DFT results

* thermal ALD of PtSi on Si-terminated PtSi(011) (axes b < a < c) from Pt(acac)2, then SiH4, then H2, doses: 10 Pa for 2 s then 100 Pa for 10 s then 100 Pa for 10 s, with 5 s purges, acac: acetylacetonate: a mean-field microkinetic model on r2SCAN+rVV10//rev-vdW-DF2 (worse than guessing on published processes) (remark: this model missed its lab check; the model has no sink for the precursor's carbon, so any that stays limits growth; saturation is unsure, as dense layers rebuild the surface; no growth of PtSi, with solid SiO2 favoured; that may be false, as this functional puts deposition too far uphill; not yet steady) net Pt growth per cycle (300 °C) 0.019 atoms/nm², net Si growth per cycle (300 °C) 0.019 atoms/nm²
* V (Im3̄m), structure optimized with r2SCAN: HSE06 product ρλ of resistivity and mean free path (constant mean free path) 3.59 ×10⁻¹⁶ Ω m²
* the aqueous cleavage of the Si-O bond of Si(CH3)(OH)2-OSiH3 (a cluster model of a low-k organosilicate) by NH3, 3 further explicit waters, etchant at 1 mol/L, associative path: LC-ωPBE-D3(BJ)/SMD//B3LYP-D4 (remark: this method missed its lab check) Gibbs energy barrier at 25 °C (largest rise from the reactants or any minimum reached first) 112.4 kJ/mol, log10 of the Eyring rate per bond in s⁻¹ (25 °C, 1 mol/L of etchant) -6.9
* amorphous InGaZnO₄, H atom (of a hydroxyl; nearest O at 1.015 and 1.55 Å; its O has Ga at 1.88 Å (which has 4 O), Ga at 2.06 Å (6 O), In at 2.57 Å (6 O)) at interstitial H (charge -1; as a hydroxyl; nearest metals Ga at 2.4 Å, Ga at 2.5 Å, Ga at 2.7 Å, In at 2.8 Å and Ga at 2.9 Å): HSE06 on r2SCAN geometries (remark: such values missed their lab check, which had only other elements; a learned potential made the glass; it may ionize in a larger cell; metals trap two of the electrons, and in HSE06 such forms are almost never as stable as charge +1) quadrupole coupling C_Q of ²H 0.158 MHz, field-gradient asymmetry η 0.10
* the reactant complex of the gas-phase abstraction HfF4 + SiH3 → HfF3 + SiH3F, doublet: r2SCAN-D4//ωB97X-D3(BJ) (remark: not checked against measurements; strong spin-orbit coupling is left out) enthalpy at 298 K relative to the separated reactants -18.2 kJ/mol
* gaseous Ni(CO)(PMe3)⁺, doublet, cation of: carbonyl(trimethylphosphine)nickel: ωB97X-D3(BJ) zero-point energy 3.362 eV
* Si0.5Ge0.5(100)-(2×1), with one H on each dimer atom, Si2H6 adsorbed, 1.22 nm² cell: r2SCAN+rVV10 (remark: not checked against measurements; one random arrangement of the alloy) molecular adsorption energy (negative if bound) -0.36 eV
* TiN(111) + 1 ML O (next-layer N sites) + 1/3 ML H (on O), trichloro(cyclopentadienyl)hafnium adsorbed, surface cell area 0.93 nm²: transition-state theory on rev-vdW-DF2//r2SCAN+rVV10 (remark: not checked against measurements) Arrhenius activation energy of molecular desorption (250 °C) 0.70 eV, log10 of the rate constant of molecular desorption in s⁻¹ (150 °C) 9.4, log10 of the rate constant of molecular desorption in s⁻¹ (250 °C) 11.0, log10 of the rate constant of molecular desorption in s⁻¹ (350 °C) 12.1, log10 of the rate constant of molecular desorption in s⁻¹ (450 °C) 12.9
* dissociation step *cyclo[C(CH₂CH₃)(SiH)CHCHCHCH] → *C5H4Et + *SiH on RuSi(110) (CsCl prototype, Ru/Si-terminated): rev-vdW-DF2 C-Si distance in the transition state (breaking bond) 2.53 Å, magnitude of the transition state's imaginary frequency (rigid slab) 111 cm-1, net Bader charge on the adsorbate in the transition state 0.15 e, zero-point correction to the forward barrier -0.05 eV
* bare (110) face of molybdenum, reaction AcOH → C2H3O* + O* + H* (in which further bonds part too; AcOH = acetic acid), surface cell area 1.12 nm²: r2SCAN+rVV10 (remark: this method missed its lab check on barriers) transition-state energy (relative to the separated reactants) -1.41 eV
* appearance of O⁺ from gaseous HCHO under electron impact (co-products: CH₂ + 2 e⁻): B2GP-PLYP-D3(BJ)//ωB97X-D3(BJ) (remark: not checked against measurements) thermochemical threshold energy at 0 K 21.20 eV
* Ge(111), with one H on each top Ge atom, etch step (*Ge)GeI3 → *GeI + GeI2(g) (GeI2 leaving), 1.25 nm² cell: transition-state theory on HSE06-D3(BJ)//r2SCAN+rVV10 with a ωB97M-V cluster correction (remark: r2SCAN+rVV10 missed its lab check on barriers) log10 of the rate constant of crossing the barrier in s⁻¹ (25 °C) -5.5, log10 of the rate constant of crossing the barrier in s⁻¹ (250 °C) 2.4, log10 of the rate constant of crossing the barrier in s⁻¹ (600 °C) 6.5
* gas-phase electron–GeHCl₂ collision process yielding the GeHCl⁺ fragment ion, a neutral Cl atom and 2 free electrons: ωB97M-V//ωB97X-D3(BJ) (remark: not checked against measurements) thermochemical threshold energy at 0 K 11.90 eV
* the aqueous cleavage of the Ge-N bond of Ge(OH)3-NHGe(OH)3 (a cluster model of the oxidised surface of a nitride of Ge) by HF2⁻, 3 further explicit waters, etchant at 1 mol/L, an alternative to the lowest path found, associative path: r2SCAN-D4/SMD//B3LYP-D4 (remark: this method missed its lab check) Gibbs energy barrier at 25 °C (largest rise from the reactants or any minimum reached first) 27.8 kJ/mol
* (0001)-oriented β-Si₃N₄ with surface concentrations of 6.0 × 10¹⁴ NH₂/cm² and 6.0 × 10¹⁴ NH/cm², N atom (in C4H11NSi; bonded to 2 C and Si) of the adsorbed product of the step N-SiH2(NEt2)* + H → N-SiH2(NEtCHMe)* + H2 (earlier: SiH2(NEt2)2 binds at N-H and loses NEt2 as HNEt2), coverage = 0.67/nm2: HSE06 ΔSCF on r2SCAN+rVV10 geometries (remark: its lab check passed, but had no case like this; the product may have lower forms) core-level N 1s binding energy (from the vacuum level of the adsorbate-free surface, calibrated to one measured line) 402.96 eV, core-level N 1s binding-energy shift (relative to the substrate's own line) 2.52 eV
* Ir2Si-terminated MnP-type IrSi(101) / 4 atomic planes of hcp Ru(0001) / Ir2Si-terminated MnP-type IrSi(101) junction, bottom/middle/top, coincidence cell of 3:12:3 surface cells, strained by ≤ 2.8%, parallel close-packed rows, top and bottom leads aligned: LAK + Landauer transport (remark: the same calculation in r2SCAN missed its lab check on sharp joins of pure metals; an idealized interface; may not be converged; a lower structure may exist) specific resistance 8.41 fΩ m², mean electron reflection probability 65.0 %, Landauer conductance per area 0.07733 ×10¹⁵ S/m²
* H-terminated Ge(001)-(2×1), neutral Sb atom on Ge's site, 1.28 nm² supercell: r2SCAN+rVV10 mean length of the Sb atom's bonds to the host (in the sixth atomic layer) 2.63 Å, mean length of the Sb atom's bonds to the host (in the ninth atomic layer) 2.63 Å, mean length of the Sb atom's bonds to the host (in the top atomic layer, without that site's H) 2.68 Å
* Cl⁻ + SeH⁺ ion-pair channel of gas-phase SeHCl under electron impact: B2GP-PLYP-D3(BJ)//ωB97X-D3(BJ) (remark: not checked against measurements) thermochemical threshold energy at 0 K 8.62 eV
* (101)-oriented α-cristobalite SiO₂ with a single-silanol surface concentration of 4.9 × 10¹⁴ cm⁻², N atom (in C6H20HfN3O3Sn; bonded to 2 C, Sn and Hf) of the adsorbed product of the step Sn-O-H* + Hf(NMe2)4 → Sn-O-Hf(NMe2)3* + HNMe2 (earlier: SnCl4 binds at O-H and loses Cl as HCl, then H2O replaces the grafted group's Cl with OH, releasing HCl (three times)), coverage = 0.61/nm2: r2SCAN+rVV10 (remark: the product may have lower forms) bond length N-C 1.47 Å, bond length N-Sn 2.22 Å, bond length N-Hf 2.30 Å, height above the adsorbate-free surface's top heavy atom 3.0 Å
* gaseous Ga(NMe2)3, name: tris(dimethylamido)gallium: ωB97M-V//ωB97X-D3(BJ) N 2p share of the orbital emptied by vertical ionization 76 %, H 1s share of the orbital emptied by vertical ionization 18 %, root-mean-square radius of the orbital emptied by vertical ionization 2.0 Å
* an adatom of Ag on free-standing monolayer 2H-MoS2: HSE06 (remark: not checked against measurements) formation energy when neutral (from fcc Ag) 2.02 eV
* Mo/N-terminated β-Mo₂N(001) with adsorbed NH₂N: rev-vdW-DF2 (remark: this method missed its lab check) formation energy (against NH3(g) and H2(g)) 0.25 eV
* Sc-doped rutile TiO₂ with 2 Sc replacing Ti and 1 O vacancy per 8 formula units, Imm2 configuration, lowest in energy of those found, (110) film with biaxial strain η = +2%, axes in the ideal rutile setting, b ≥ a, single domain at T = 0 K and constant strain: LDA (remark: the same calculation in r2SCAN+rVV10 missed its lab check; functionals disagree on whether it's polar; for one orientation of the dopants; undoped rutile TiO2 comes out much too soft) permittivity between fields of ±1 MV/cm (normal to the film) 25.2, polarization induced by 1 MV/cm (normal to the film, in the stiffer sense) 2.03 μC/cm², energy density stored at 1 MV/cm (normal to the film, in the stiffer sense) 0.99 J/cm³
* amorphous ternary oxide containing indium and gallium in a mole ratio of 2 to 1, O atom (bonded to 2 In and 1 Ga; 2.57 Å from the defect) at an O vacancy holding two H (charge 0; as two H on metals; the missing O was bonded to 3 In and 1 Ga; nearest metals Ga at 1.9 Å, In at 2.2 Å, In at 2.3 Å, In at 2.5 Å and In at 3.4 Å): r²SCAN (remark: not checked against measurements; a learned potential made the glass; with the core hole its sign may differ) initial-state O 1s binding-energy shift (relative to its element's mean in the defect-free film) -0.32 eV, initial-state O 1s binding-energy shift (relative to the same atom without the defect) -0.20 eV
* BN (F-43m), C on N's site, charge -1, atom: B with 1 C at 1.55 Å and 3 N at 1.59 Å, 1.6 Å from the defect: r2SCAN ΔSCF (remark: such values missed their lab check, which had only other elements) core-level B 1s binding-energy shift (relative to the perfect crystal) -2.02 eV, initial-state part of the B 1s shift (relative to the perfect crystal) -1.90 eV, final-state (screening) part of the B 1s shift (relative to the perfect crystal) -0.12 eV
* EtOH adsorbed on bare Si(100), with buckled dimers (p(2×2)), undissociated, 0.85 molecules/nm²: r2SCAN+rVV10 deformation energy of the surface 0.16 eV, deformation energy of the adsorbate 0.08 eV, interaction energy of the deformed adsorbate and surface -1.56 eV, nonlocal dispersion term of the adsorption energy -0.22 eV
* H interstitial near the amorphous HfO₂/monolayer MoS₂ interface, 0.3 Å into the monolayer MoS2 from interface 1, bonded to 1 O at charge +1, bonded to 1 Hf at charge -1: r2SCAN+rVV10 (remark: one site in one model; one charge is only metastable; the same calculation in HSE06 missed its lab check) transition level above valence band of monolayer MoS2 (+1/0) 3.59 eV
* oxygen interstitial (O_i) in a-In-Ga-Zn-O with In:Ga:Zn = 5:1:3: r²SCAN (remark: a learned potential made the glass; not checked against measurements, and a related check on crystals missed) standard deviation over sites of the transition level (0/-2) 0.11 eV, standard deviation over sites of the transition level above valence band (0/-2) 0.15 eV
* non-crystalline In–Ga–Zn oxide with [In]:[Ga]:[Zn] = 1:3:2, O atom (bonded to 2 In, 1 Ga and 1 Zn; 3.38 Å from the defect) at interstitial H (charge +1; as a hydroxyl; nearest metals Zn at 2.4 Å, In at 2.4 Å, Zn at 2.5 Å, Zn at 2.7 Å and Zn at 2.7 Å): LAK on r2SCAN geometries (remark: such values missed their lab check; a learned potential made the glass) quadrupole coupling C_Q of ¹⁷O -2.36 MHz
* EtSH adsorbed on hydroxylated monoclinic ZrO2(-111), with 4.5 bridging OH per nm², coverage 0.75 per nm², reacted: split into C2H5S (on Zr) and H (on O), 1 S-H bond opened: ωB97M-V//r2SCAN+rVV10 (remark: not checked against measurements; other products may be lower) reactive adsorption energy from the gas (negative if exothermic) -1.32 eV
* monoclinic HfO₂, nitrogen–silicon defect pair (N_O–Si_Hf), charge +2, spin 1/2, on the O site with 3 Hf at a mean 2.08 Å, about C1 symmetry, nucleus: Hf with 6 O at 2.04 to 2.24 Å and 1 N at 2.22 Å, 2.22 Å from the atom with the most spin: r2SCAN on HSE06 geometries (remark: the isotropic part lacks core polarization) isotropic ¹⁷⁷Hf hyperfine coupling a -11.8 MHz, axial ¹⁷⁷Hf hyperfine coupling b (A∥ = a + 2b) -0.68 MHz
* gaseous HfCl(NH3)⁺, singlet, cation of: amminechlorohafnium: PBE0-D3(BJ)//ωB97X-D3(BJ) electronic energy of the triplet relative to the singlet 0.17 eV